Calculated properties

Formula  Case  Functional  Remark  Standard electrode potential vs SHE [V]
aqueous half-reaction [Cu(CH2N5)(H2O)5]⁺ + e⁻ ⇌ [Cu(CH2N5)(H2O)] + 4 H2O  ligand, in any protonation state: 5-aminotetrazolate  PBE0-D3(BJ)/SMD//B3LYP-D4 with no outer waters and a literature proton hydration energy  the same calculation in ωB97M-V/SMD missed its lab check; the method's mean absolute error on like measurements is 0.38 V  0.66
the aqueous half-reaction [SnCl3(OH)(H2O)2] + 2 e⁻ ⇌ [SnCl3(OH)]²⁻ + 2 H2O  -  r2SCAN-D4/SMD//B3LYP-D4 with 12 explicit outer waters  the method's mean absolute error on like measurements is 0.30 V; a species often fell apart among outer waters  -0.10
the aqueous half-reaction [Ni(H2O)6]³⁺ + e⁻ ⇌ [Ni(H2O)6]²⁺  -  LC-ωPBE-D3(BJ)/SMD//B3LYP-D4 with no outer waters and a literature proton hydration energy  the same calculation in ωB97M-V/SMD missed its lab check; the method's mean absolute error on like measurements is 0.44 V  3.73
aqueous half-reaction [Cu(NH3)3(H2O)2]²⁺ + e⁻ ⇌ [Cu(NH3)3]⁺ + 2 H2O  -  LC-ωPBE-D3(BJ)/SMD//B3LYP-D4 with no outer waters and a literature proton hydration energy  the same calculation in ωB97M-V/SMD missed its lab check; the method's mean absolute error on like measurements is 0.44 V  0.52
aqueous half-reaction [Mn(NH3)6]³⁺ + e⁻ ⇌ [Mn(NH3)6]²⁺  -  ωB97M-V/SMD//B3LYP-D4 with 12 explicit outer waters  the method's mean absolute error on like measurements is 0.19 V  0.99
aqueous half-reaction [Fe(CN)4(H2O)2]⁻ + e⁻ ⇌ [Fe(CN)4(H2O)2]²⁻  ligand, in any protonation state: cyanide  ωB97M-V/C-PCM//B3LYP-D4 with no outer waters and a literature proton hydration energy  the same calculation in ωB97M-V/SMD missed its lab check; a species may have a lower form  0.48
the aqueous half-reaction [SnCl3(OH)3]²⁻ + 2 H⁺ + 2 e⁻ ⇌ [SnCl3(OH)]²⁻ + 2 H2O  -  DLPNO-CCSD(T)/CBS//B3LYP-D4 plus ωB97M-V/SMD solvation with no outer waters  the same calculation in ωB97M-V/SMD missed its lab check; the method's mean absolute error on like measurements is 0.29 V  0.21
aqueous half-reaction [Cu(C2H4N4)(H2O)5]²⁺ + e⁻ ⇌ [Cu(C2H4N4)(H2O)2]⁺ + 3 H2O  ligand, in any protonation state: 3-amino-1,2,4-triazole  PBE0-D3(BJ)/SMD//B3LYP-D4 with 12 explicit outer waters  the method's mean absolute error on like measurements is 0.19 V; a structure keeps a stray imaginary mode  0.36
aqueous half-reaction [Cu(C2H4NO2)(H2O)4]⁺ + e⁻ ⇌ [Cu(C2H4NO2)(H2O)] + 3 H2O  ligand, in any protonation state: glycinate  PBE0-D3(BJ)/SMD//B3LYP-D4 with no outer waters and a literature proton hydration energy  the same calculation in ωB97M-V/SMD missed its lab check; the method's mean absolute error on like measurements is 0.38 V  0.15
aqueous half-reaction [Co(NO3)(H2O)5]²⁺ + e⁻ ⇌ [Co(NO3)(H2O)5]⁺  ligand, in any protonation state: nitrate  r2SCAN-D4/SMD//B3LYP-D4 with 12 explicit outer waters  the method's mean absolute error on like measurements is 0.30 V  1.01
aqueous half-reaction [WO4]²⁻ + 2 H2O + H⁺ + e⁻ ⇌ [WO(OH)5]²⁻  -  ωB97M-V/SMD//B3LYP-D4 with no outer waters  this method missed its lab check; the method's mean absolute error on like measurements is 0.49 V  -1.07
the aqueous half-reaction [Ni(OH)(H2O)5]²⁺ + e⁻ ⇌ [Ni(OH)(H2O)5]⁺  -  ωB97M-V/C-PCM//B3LYP-D4 with no outer waters and a literature proton hydration energy  the same calculation in ωB97M-V/SMD missed its lab check; a ligand is largely a radical, so the oxidation state is only formal  2.49
electrode reaction [SbCl2(OH)4]⁻ + 2 H⁺ + 2 e⁻ = [SbCl2(OH)2]⁻ + 2 H2O in water  -  ωB97M-V/C-PCM//B3LYP-D4 with no outer waters  the same calculation in ωB97M-V/SMD missed its lab check  0.74
aqueous half-reaction [RuF6]²⁻ + e⁻ ⇌ [RuF6]³⁻  -  PBE0-D3(BJ)/SMD//B3LYP-D4 with 12 explicit outer waters  the method's mean absolute error on like measurements is 0.19 V  0.30
the aqueous half-reaction [RuF(H2O)5]²⁺ + e⁻ ⇌ [RuF(H2O)5]⁺  -  PBE0-D3(BJ)/SMD//B3LYP-D4 with 12 explicit outer waters  the method's mean absolute error on like measurements is 0.19 V  -0.01
aqueous half-reaction [MoO2Cl2(OH)]²⁻ + H2O + H⁺ + e⁻ ⇌ [MoCl2(OH)4]²⁻  -  LC-ωPBE-D3(BJ)/SMD//B3LYP-D4 with no outer waters  the same calculation in ωB97M-V/SMD missed its lab check; the method's mean absolute error on like measurements is 0.44 V  -0.02
aqueous half-reaction [MoCl3(OH)(H2O)2] + H⁺ + e⁻ ⇌ [MoCl3(H2O)3]  -  LC-ωPBE-D3(BJ)/SMD//B3LYP-D4 with no outer waters  the same calculation in ωB97M-V/SMD missed its lab check; the method's mean absolute error on like measurements is 0.44 V  0.63
the aqueous half-reaction [MoO(OH)4]⁻ + H2O + H⁺ + e⁻ ⇌ [Mo(OH)5(H2O)]⁻  -  PBE0-D3(BJ)/SMD//B3LYP-D4 with 12 explicit outer waters  the method's mean absolute error on like measurements is 0.19 V  -0.55
the aqueous half-reaction [SeO2(OH)2] + 2 e⁻ ⇌ [SeO3]²⁻ + H2O  -  r2SCAN-D4/SMD//B3LYP-D4 with 12 explicit outer waters  the method's mean absolute error on like measurements is 0.30 V; a structure keeps a stray imaginary mode; a species often fell apart among outer waters  0.70
aqueous half-reaction [MoOF(OH)4]²⁻ + H⁺ + e⁻ ⇌ [MoF(OH)5]²⁻  -  ωB97M-V/SMD//B3LYP-D4 with 12 explicit outer waters  the method's mean absolute error on like measurements is 0.19 V  -0.27
aqueous half-reaction [MoF(OH)4(H2O)]⁻ + H⁺ + e⁻ ⇌ [MoF(OH)3(H2O)2]⁻  -  PBE0-D3(BJ)/SMD//B3LYP-D4 with no outer waters  the same calculation in ωB97M-V/SMD missed its lab check; the method's mean absolute error on like measurements is 0.38 V  -0.61
aqueous half-reaction [RuF5(H2O)]⁻ + e⁻ ⇌ [RuF5(H2O)]²⁻  -  ωB97M-V/SMD//B3LYP-D4 with 12 explicit outer waters  the method's mean absolute error on like measurements is 0.19 V  0.83
aqueous half-reaction [WO3(OH)]⁻ + 2 H2O + H⁺ + e⁻ ⇌ [WO(OH)4(H2O)]⁻  -  ωB97M-V/SMD//B3LYP-D4 with no outer waters  this method missed its lab check; the method's mean absolute error on like measurements is 0.49 V  -0.64
the aqueous half-reaction [Cu(CHO2)(H2O)5]⁺ + e⁻ ⇌ [Cu(CHO2)(H2O)2] + 3 H2O  ligand, in any protonation state: formate  ωB97M-V/C-PCM//B3LYP-D4 with no outer waters and a literature proton hydration energy  the same calculation in ωB97M-V/SMD missed its lab check  0.62